PBEsol run on WS3 (P6/mmm), at 4 GPa finished: average volume per atom = 26.0 Å³ per atom
GFN1-xTB (tight binding) run on WSe2, freestanding sheet, in-plane ε_xx = ε_yy = +3% finished: elastic strain energy = 20.53 meV per atom, average in-plane stress σ_2D (+ tensile, − compressive) = 3.309 N/m
PBEsol run on B2 AlNi (Pm-3m, cubic) finished: DOS within ~0.2 eV of E_F = 0.411 states/eV per atom, mean Fermi speed = 7.405 10⁵ m/s, direction-averaged Drude plasma frequency = 7.269 eV, direction-averaged resistivity scaling figure of merit (ρ_0λ) = 7.242 10⁻¹⁶ Ω m²
r2SCAN run on trigonal MoW4CAs4 (P3m1, trigonal) finished: average volume per atom = 14.9 Å³ per atom